First-principles data

| compound | system | theory | remark | result |
|---|---|---|---|---|
| non-crystalline SiO2 with 4.1 surface OH groups per square nanometer | reaction O-[C2H6ClSi]* + Hf(NMe2)4 → O-Hf(NMe2)3* + [C2H6ClSi]NMe2 (Hf(NMe2)4 = tetrakis(dimethylamido)hafnium) at a full inhibitor layer of dichlorodimethylsilane (bound by SiMe2Cl2 + H* → SiC2H6Cl* + HCl; 2.8 per nm²), less one molecule per cell,, 1.45 nm² surface unit cell, gas-phase pressure of 10 Pa | transition-state theory on r²SCAN+rVV10 | not checked against measurements; from a constrained structure, not a true saddle; one patch of a glass that a learned potential made; the slab has a lower form; the true top may be higher; with estimated vibrations | log10 of the net rate per site in s⁻¹ at 150 °C, ignoring competing reactions -5.7; log10 of the net rate per site in s⁻¹ at 250 °C, ignoring competing reactions -5.7; log10 of the net rate per site in s⁻¹ at 350 °C, ignoring competing reactions -5.6 |
| clean (110) facet of W | reaction MoCl5 → MoCl4* + Cl* at a full inhibitor layer of aniline (bound by aniline → C6H6N* + ½ H2; 2.0 per nm²), 1.48 nm² surface unit cell, gas-phase pressure of 10 Pa | transition-state theory on optB88-vdW//r²SCAN+rVV10 | not checked against measurements; an unconfirmed saddle; its electronic state is in doubt; other bonds change too; with estimated vibrations | log10 of the net rate per site in s⁻¹ at 250 °C, ignoring competing reactions 4.1; log10 of the net rate per site in s⁻¹ at 400 °C, ignoring competing reactions 4.1; log10 of the net rate per site in s⁻¹ at 550 °C, ignoring competing reactions 4.0 |
| non-crystalline Ta2O5 with 4.7 surface OH groups per square nanometer | reaction O-H* + MoO2Cl2 → O-MoO2Cl* + HCl at a full inhibitor layer of acetic acid (bound by AcOH + OH* → C2H3O2* + H2O; 3.9 per nm²), less one molecule per cell,, 1.27 nm² surface unit cell, gas-phase pressure of 10 Pa | transition-state theory on optB88-vdW//r²SCAN+rVV10 | not checked against measurements; from a constrained structure, not a true saddle; one patch of a glass that a learned potential made; other bonds change too; the slab has a lower form; with estimated vibrations | log10 of the net rate per site in s⁻¹ at 250 °C, ignoring competing reactions 0.4; log10 of the net rate per site in s⁻¹ at 400 °C, ignoring competing reactions 1.6; log10 of the net rate per site in s⁻¹ at 550 °C, ignoring competing reactions 1.0 |
| clean TiN(100) | reaction [C2H3O2]* + Ru(C6H6)(chd) → [C2H3O2]Ru(C6H6)* + chd (Ru(C6H6)(chd) = (benzene)(1,3-cyclohexadiene)ruthenium) at a full inhibitor layer of acetic acid (bound by AcOH → C2H3O2* + ½ H2; 5.6 per nm²), 1.78 nm² surface unit cell, gas-phase pressure of 10 Pa | transition-state theory on r²SCAN+rVV10 | not checked against measurements; a higher saddle may lie on the way; a spectator ligand has slipped on or left its metal; from a constrained structure, not a true saddle; the constraint may raise the top; with estimated vibrations | log10 of the net rate per site in s⁻¹ at 150 °C, ignoring competing reactions -47.4; log10 of the net rate per site in s⁻¹ at 250 °C, ignoring competing reactions -38.5; log10 of the net rate per site in s⁻¹ at 350 °C, ignoring competing reactions -32.5 |
| H/Si(100)-(2×1) at one H per dimer atom | reaction Ru(tmm)(CO)3 → Ru(tmm)(CO)2* + CO (Ru(tmm)(CO)3 = tricarbonyl(trimethylenemethane)ruthenium), 1.18 nm² surface unit cell, gas-phase pressure of 10 Pa | transition-state theory on ωB97M-V//r²SCAN+rVV10 | r2SCAN+rVV10 missed its lab check on sticking probabilities; with estimated vibrations | log10 of the net rate per site in s⁻¹ at 150 °C, ignoring competing reactions -13.4; log10 of the net rate per site in s⁻¹ at 250 °C, ignoring competing reactions -10.7; log10 of the net rate per site in s⁻¹ at 350 °C, ignoring competing reactions -8.9; log10 of the net rate per site in s⁻¹ at 450 °C, ignoring competing reactions -7.5 |
| clean (110) facet of Mo | reaction Mo(CO)6 → Mo(CO)5* + CO* at a full inhibitor layer of pyrrole (bound by pyrrole → C4H4N* + ½ H2; 4.6 per nm²), 1.54 nm² surface unit cell, gas-phase pressure of 10 Pa | transition-state theory on r²SCAN+rVV10 | not checked against measurements; a structure isn't fully relaxed; from a constrained structure, not a true saddle; the final products' energy is unknown; with estimated vibrations | log10 of the net rate per site in s⁻¹ at 150 °C, ignoring competing reactions -40.6; log10 of the net rate per site in s⁻¹ at 250 °C, ignoring competing reactions -33.5; log10 of the net rate per site in s⁻¹ at 350 °C, ignoring competing reactions -28.7 |
| amorphous Si3N4 film surface with NH2 and NH site densities of 4.3 and 4.3 nm⁻², respectively | reaction NH2* + Si(nBu)(OH)3 → C4H11O3Si* + NH3 (Si(nBu)(OH)3 = butyltrihydroxysilane), 1.16 nm² surface unit cell, gas-phase pressure of 10 Pa | transition-state theory on r²SCAN+rVV10 | this method missed its lab check on sticking probabilities; its edge-sharing tetrahedra may be unusually reactive; one patch of a glass that a learned potential made; the slab has a lower form; with estimated vibrations | log10 of the net rate per site in s⁻¹ at 150 °C, ignoring competing reactions -1.1; log10 of the net rate per site in s⁻¹ at 250 °C, ignoring competing reactions -1.3; log10 of the net rate per site in s⁻¹ at 350 °C, ignoring competing reactions -1.7; log10 of the net rate per site in s⁻¹ at 450 °C, ignoring competing reactions -2.0 |
| clean (0001) facet of Ru | reaction Hf(NMe2)4 → Hf(NMe2)3* + NMe2* (Hf(NMe2)4 = tetrakis(dimethylamido)hafnium) at a full inhibitor layer of 1,3-dimethylimidazol-2-ylidene (bound by IMe → C5H7N2* + ½ H2; 3.8 per nm²), 1.57 nm² surface unit cell, gas-phase pressure of 10 Pa | transition-state theory on optB88-vdW//r²SCAN+rVV10 | not checked against measurements; from a constrained structure, not a true saddle; the final products' energy is unknown; with estimated vibrations | log10 of the net rate per site in s⁻¹ at 150 °C, ignoring competing reactions -83.8; log10 of the net rate per site in s⁻¹ at 250 °C, ignoring competing reactions -69.1; log10 of the net rate per site in s⁻¹ at 350 °C, ignoring competing reactions -59.1 |
| amorphous Al2O3 with 7.2 OH per nm² | reaction C3H9Si* + H2 → C3H10Si + H* at a full inhibitor layer of (diethylamino)trimethylsilane (bound by SiMe3(NEt2) + H* → SiC3H9* + C4H11N; 2.7 per nm²), 1.11 nm² cell, gas at 10 Pa | transition-state theory on optB88-vdW//r²SCAN+rVV10 | r2SCAN+rVV10 missed its lab check on layers' densities and losses; one patch of a glass that a learned potential made; the slab has a lower form; with estimated vibrations | log10 of the net rate per site in s⁻¹ at 150 °C, ignoring competing reactions -25.1; log10 of the net rate per site in s⁻¹ at 250 °C, ignoring competing reactions -19.8; log10 of the net rate per site in s⁻¹ at 350 °C, ignoring competing reactions -16.3; log10 of the net rate per site in s⁻¹ at 450 °C, ignoring competing reactions -13.7 |
| non-crystalline HfO2 with 6.7 surface OH groups per square nanometer | reaction PhSH → SPh* + H* (by S-H scission; PhSH = benzenethiol), 1.19 nm² surface unit cell, gas-phase pressure of 10 Pa | transition-state theory on optB88-vdW//r²SCAN+rVV10 | r2SCAN+rVV10 missed its lab check on sticking probabilities; one patch of a glass that a learned potential made; the product can fall back, so it assumes a further step that takes 1 s; with estimated vibrations | log10 of the net rate per site in s⁻¹ at 150 °C, ignoring competing reactions -2.3; log10 of the net rate per site in s⁻¹ at 250 °C, ignoring competing reactions -4.5; log10 of the net rate per site in s⁻¹ at 350 °C, ignoring competing reactions -6.0; log10 of the net rate per site in s⁻¹ at 450 °C, ignoring competing reactions -7.1 |
| bare Cu(111) | reaction [C5H7O2]* + MoO2Cl2 → Cl* + [C5H7O2]MoO2Cl* at a full inhibitor layer of acetylacetone (enol) (bound by Hacac → C5H7O2* + ½ H2; 2.7 per nm²), 1.48 nm² cell, gas at 10 Pa | transition-state theory on rev-vdW-DF2//r²SCAN+rVV10 | not checked against measurements; the adsorbed precursor is ionized, so this holds only at about one per cell; the product can fall back, so it assumes a further step that takes 1 s; with estimated vibrations | log10 of the net rate per site in s⁻¹ at 250 °C, ignoring competing reactions -5.5; log10 of the net rate per site in s⁻¹ at 400 °C, ignoring competing reactions -7.2; log10 of the net rate per site in s⁻¹ at 550 °C, ignoring competing reactions -8.2 |
| Si0.5Ge0.5(100), with OH on each dimer's Si and H on its Ge, on alternate sides of the row | reaction BuSH → SBu* + H* (by S-H scission, opening one of the surface's Si-Ge bonds; BuSH = butanethiol), 1.22 nm² surface unit cell, gas-phase pressure of 10 Pa | transition-state theory on optB88-vdW//r²SCAN+rVV10 | r2SCAN+rVV10 missed its lab check on sticking probabilities; one random arrangement of the alloy; the product can fall back, so it assumes a further step that takes 1 s | log10 of the net rate per site in s⁻¹ at 150 °C, ignoring competing reactions -6.3; log10 of the net rate per site in s⁻¹ at 250 °C, ignoring competing reactions -5.9; log10 of the net rate per site in s⁻¹ at 350 °C, ignoring competing reactions -7.1; log10 of the net rate per site in s⁻¹ at 450 °C, ignoring competing reactions -8.0 |